Q: What does PET-OMat-S (machine-learned potential) give for Cu2MnSiS4 (I-42m)?
A: The compression modulus is 80 GPa.

Q: What does MACE-MPA-0 (machine-learned potential) give for Be2Sn2PAs3 (C2)?
A: The compression modulus is 67 GPa.

Q: What does SevenNet-l3i5 (machine-learned potential) give for Nb2CoAl3 (P63/mmc)?
A: The compression modulus is 159 GPa.

Q: What does PBEsol give for Ti2NbCo (Cmmm)?
A: The compression modulus is 164 GPa.

Q: What does PBEsol give for Zr2AgAl (I4/mmm)?
A: The compression modulus is 111 GPa.

Q: What does PET-OMat-S (machine-learned potential) give for HfRuNiZn (Pmmm)?
A: The compression modulus is 168 GPa.

Q: What does PET-OMat-S (machine-learned potential) give for Nb2MnFe2Al (Cmcm)?
A: The compression modulus is 180 GPa.

Task: estimate the PET-OMat-S (machine-learned potential) result for AgAu7CuSn2 (Cm).
Answer: compression modulus 93 GPa